Simulation summary

Calculations on Li2SiS3 (space group No. 36) with r2SCAN meta-GGA yield a hydrostatic piezoelectric coefficient d_h of 0.9 pC/N, a minimum principal strain per unit electric field along the polar axis of -4.5 pC/N, a max. piezoelectric shear coefficient d_shear of 8.9 pC/N and a maximum thickness-shear electromechanical coupling coefficient k² of 2.6 %.
With r2SCAN meta-GGA, we obtain for KBH4 (space group No. 216) a hydrostatic piezoelectric coefficient d_h of 0.0 pC/N, a max. piezoelectric shear coefficient d_shear of 25.5 pC/N and a maximum thickness-shear electromechanical coupling coefficient k² of 10.9 %.
Calculations on MgS3 (space group No. 43) with r2SCAN meta-GGA yield a hydrostatic piezoelectric coefficient d_h of 0.9 pC/N, a minimum principal strain per unit electric field along the polar axis of -1.5 pC/N, a max. piezoelectric shear coefficient d_shear of 4.6 pC/N and a maximum thickness-shear electromechanical coupling coefficient k² of 0.4 %.
Calculations on Rb4Ta3SbO12 (space group No. 6) with r2SCAN meta-GGA yield a hydrostatic piezoelectric coefficient d_h of 23.0 pC/N, a max. piezoelectric shear coefficient d_shear of 88.2 pC/N and a maximum thickness-shear electromechanical coupling coefficient k² of 49.0 %.
With r2SCAN meta-GGA, we obtain for K2SiH6 (space group No. 186) a hydrostatic piezoelectric coefficient d_h of 5.3 pC/N, a minimum principal strain per unit electric field along the polar axis of -0.9 pC/N, a max. piezoelectric shear coefficient d_shear of 9.6 pC/N and a maximum thickness-shear electromechanical coupling coefficient k² of 1.9 %.
With r2SCAN+rVV10, we obtain for TlErP2Se6 (space group P21) a hydrostatic piezoelectric coefficient d_h of 2.8 pC/N, a minimum principal strain per unit electric field along the polar axis of -3.6 pC/N, a max. piezoelectric shear coefficient d_shear of 7.7 pC/N and a maximum thickness-shear electromechanical coupling coefficient k² of 0.5 %.
With r2SCAN meta-GGA, we obtain for Ca4Si3O9(OH)2 (space group No. 40) a hydrostatic piezoelectric coefficient d_h of 1.4 pC/N, a minimum principal strain per unit electric field along the polar axis of -1.6 pC/N, a max. piezoelectric shear coefficient d_shear of 5.4 pC/N and a maximum thickness-shear electromechanical coupling coefficient k² of 2.4 %.
With r2SCAN+rVV10, we obtain for K6HgSe4 (space group No. 186) a hydrostatic piezoelectric coefficient d_h of 11.9 pC/N, a minimum principal strain per unit electric field along the polar axis of -12.8 pC/N, a max. piezoelectric shear coefficient d_shear of 39.8 pC/N and a maximum thickness-shear electromechanical coupling coefficient k² of 13.6 %.
Calculations on ordered Rb0.5K0.5IO2F2 (space group No. 4) with r2SCAN+rVV10 yield a hydrostatic piezoelectric coefficient d_h of 6.4 pC/N, a minimum principal strain per unit electric field along the polar axis of -8.1 pC/N, a max. piezoelectric shear coefficient d_shear of 21.1 pC/N and a maximum thickness-shear electromechanical coupling coefficient k² of 8.2 %.
With r2SCAN meta-GGA, we obtain for MoO3 (space group No. 9) a hydrostatic piezoelectric coefficient d_h of 18.0 pC/N, a max. piezoelectric shear coefficient d_shear of 351.9 pC/N and a maximum thickness-shear electromechanical coupling coefficient k² of 84.4 %.
Calculations on ordered Cs0.2Li0.8Br0.2Cl0.8 (space group No. 38) with r2SCAN meta-GGA yield a hydrostatic piezoelectric coefficient d_h of 3.3 pC/N, a minimum principal strain per unit electric field along the polar axis of -10.2 pC/N, a max. piezoelectric shear coefficient d_shear of 26.3 pC/N and a maximum thickness-shear electromechanical coupling coefficient k² of 10.4 %.
Calculations on NaSCN (space group No. 31) with r2SCAN meta-GGA yield a hydrostatic piezoelectric coefficient d_h of 2.4 pC/N, a minimum principal strain per unit electric field along the polar axis of -1.1 pC/N, a max. piezoelectric shear coefficient d_shear of 13.3 pC/N and a maximum thickness-shear electromechanical coupling coefficient k² of 5.1 %.
With r2SCAN meta-GGA, we obtain for KHoTi2O6 (space group Pmc21) a hydrostatic piezoelectric coefficient d_h of 18.7 pC/N, a minimum principal strain per unit electric field along the polar axis of -4.7 pC/N, a max. piezoelectric shear coefficient d_shear of 70.7 pC/N and a maximum thickness-shear electromechanical coupling coefficient k² of 36.8 %.
Calculations on BaGa2O3S (space group No. 44) with r2SCAN meta-GGA yield a hydrostatic piezoelectric coefficient d_h of 0.9 pC/N, a minimum principal strain per unit electric field along the polar axis of -3.2 pC/N, a max. piezoelectric shear coefficient d_shear of 5.1 pC/N and a maximum thickness-shear electromechanical coupling coefficient k² of 1.3 %.
Calculations on SrMgH4 (space group No. 36) with r2SCAN meta-GGA yield a hydrostatic piezoelectric coefficient d_h of 6.7 pC/N, a minimum principal strain per unit electric field along the polar axis of -9.6 pC/N, a max. piezoelectric shear coefficient d_shear of 21.9 pC/N and a maximum thickness-shear electromechanical coupling coefficient k² of 9.7 %.
Calculations on Li2TiO3 (space group No. 36) with r2SCAN meta-GGA yield a hydrostatic piezoelectric coefficient d_h of 2.8 pC/N, a minimum principal strain per unit electric field along the polar axis of -8.6 pC/N, a max. piezoelectric shear coefficient d_shear of 19.9 pC/N and a maximum thickness-shear electromechanical coupling coefficient k² of 14.2 %.
With r2SCAN meta-GGA, we obtain for ordered Na0.5Li0.5NbO3 (space group No. 146) a hydrostatic piezoelectric coefficient d_h of 11.8 pC/N, a minimum principal strain per unit electric field along the polar axis of 0.0 pC/N, a max. piezoelectric shear coefficient d_shear of 133.0 pC/N and a maximum thickness-shear electromechanical coupling coefficient k² of 62.4 %.
With r2SCAN meta-GGA, we obtain for CaNbO3(OH) (space group No. 29) a hydrostatic piezoelectric coefficient d_h of 6.4 pC/N, a minimum principal strain per unit electric field along the polar axis of -5.8 pC/N, a max. piezoelectric shear coefficient d_shear of 19.1 pC/N and a maximum thickness-shear electromechanical coupling coefficient k² of 7.7 %.
Calculations on TiSnO4 (space group No. 35) with r2SCAN meta-GGA yield a hydrostatic piezoelectric coefficient d_h of 17.3 pC/N, a minimum principal strain per unit electric field along the polar axis of -8.2 pC/N, a max. piezoelectric shear coefficient d_shear of 20.2 pC/N and a maximum thickness-shear electromechanical coupling coefficient k² of 10.9 %.
With r2SCAN+rVV10, we obtain for Ag2IF·H2O (space group No. 4) a hydrostatic piezoelectric coefficient d_h of 2.8 pC/N, a minimum principal strain per unit electric field along the polar axis of -1.1 pC/N, a max. piezoelectric shear coefficient d_shear of 8.4 pC/N and a maximum thickness-shear electromechanical coupling coefficient k² of 0.7 %.
With r2SCAN meta-GGA, we obtain for Rb2Ca2Si3O9 (space group No. 7) a hydrostatic piezoelectric coefficient d_h of 2.0 pC/N, a max. piezoelectric shear coefficient d_shear of 10.7 pC/N and a maximum thickness-shear electromechanical coupling coefficient k² of 3.9 %.
With r2SCAN meta-GGA, we obtain for KGe3NbO9 (space group P-6c2) a hydrostatic piezoelectric coefficient d_h of 0.0 pC/N, a max. piezoelectric shear coefficient d_shear of 1.7 pC/N and a maximum thickness-shear electromechanical coupling coefficient k² of 0.1 %.
Calculations on LiMgH3 (space group No. 33) with r2SCAN meta-GGA yield a hydrostatic piezoelectric coefficient d_h of 6.9 pC/N, a minimum principal strain per unit electric field along the polar axis of -0.2 pC/N, a max. piezoelectric shear coefficient d_shear of 5.7 pC/N and a maximum thickness-shear electromechanical coupling coefficient k² of 0.9 %.
Calculations on Ag2MgI4 (space group I-42m) with r2SCAN+rVV10 yield a hydrostatic piezoelectric coefficient d_h of 0.0 pC/N, a max. piezoelectric shear coefficient d_shear of 32.2 pC/N and a maximum thickness-shear electromechanical coupling coefficient k² of 10.2 %.
With r2SCAN meta-GGA, we obtain for LiMgPS4 (space group I-4) a hydrostatic piezoelectric coefficient d_h of 0.0 pC/N, a max. piezoelectric shear coefficient d_shear of 28.8 pC/N and a maximum thickness-shear electromechanical coupling coefficient k² of 4.8 %.
With r2SCAN meta-GGA, we obtain for Rb3Nb(O2)4 (space group No. 121) a hydrostatic piezoelectric coefficient d_h of 0.0 pC/N and a max. piezoelectric shear coefficient d_shear of 28.1 pC/N.
With r2SCAN meta-GGA, we obtain for Li4Al3Ge3O12Cl sodalite a hydrostatic piezoelectric coefficient d_h of 0.0 pC/N, a max. piezoelectric shear coefficient d_shear of 5.1 pC/N and a maximum thickness-shear electromechanical coupling coefficient k² of 2.2 %.
With r2SCAN meta-GGA, we obtain for MgH2 (space group No. 146) a hydrostatic piezoelectric coefficient d_h of 1.2 pC/N, a minimum principal strain per unit electric field along the polar axis of 0.4 pC/N, a max. piezoelectric shear coefficient d_shear of 5.9 pC/N and a maximum thickness-shear electromechanical coupling coefficient k² of 1.2 %.
With r2SCAN meta-GGA, we obtain for CaInF3 (space group R3m) a hydrostatic piezoelectric coefficient d_h of 27.3 pC/N, a minimum principal strain per unit electric field along the polar axis of -14.3 pC/N, a max. piezoelectric shear coefficient d_shear of 61.1 pC/N and a maximum thickness-shear electromechanical coupling coefficient k² of 31.5 %.
Calculations on Li2HfWO6 (space group No. 146) with r2SCAN meta-GGA yield a hydrostatic piezoelectric coefficient d_h of 2.7 pC/N, a minimum principal strain per unit electric field along the polar axis of -1.2 pC/N, a max. piezoelectric shear coefficient d_shear of 25.0 pC/N and a maximum thickness-shear electromechanical coupling coefficient k² of 17.4 %.
With r2SCAN meta-GGA, we obtain for Li3AsSe4 (space group No. 121) a hydrostatic piezoelectric coefficient d_h of 0.0 pC/N, a max. piezoelectric shear coefficient d_shear of 13.0 pC/N and a maximum thickness-shear electromechanical coupling coefficient k² of 1.4 %.
Calculations on CaZnAsH (space group No. 156) with r2SCAN meta-GGA yield a hydrostatic piezoelectric coefficient d_h of 12.5 pC/N, a minimum principal strain per unit electric field along the polar axis of -1.8 pC/N, a highest shear piezoelectric constant d of any crystal cut of 17.4 pC/N and a maximum thickness-shear electromechanical coupling coefficient k² of 6.6 %.